First-principles data

Calculations on Ca on Zr's site next to interstitial H in monoclinic ZrO2 (space group P21/c) (charge 0, spin 1/2, about C1 symmetry) with DD-PBE0 on HSE06 geometries (remark: this charge is never the stable one) yield a sum of Ca atomic spin populations of 0.01 electrons, a sum of H atomic spin populations of 0.00 electrons, a sum of O atomic spin populations of 1.03 electrons and a sum of Zr atomic spin populations of -0.04 electrons. Calculations on a calcium dopant on a gallium site paired with the gallium vacancy in β-Ga2O3 (space group C2/m) (-1 charge state, spin-1/2, at Ga sites with 4 and 6 O neighbors at average distances of 1.84 and 2.00 Å respectively, near-C1 symmetry) with DD-PBE0 on HSE06 geometries yield a sum of Ca atomic spin populations of 0.00 electrons, a sum of Ga atomic spin populations of 0.00 electrons and a sum of O atomic spin populations of 1.00 electrons.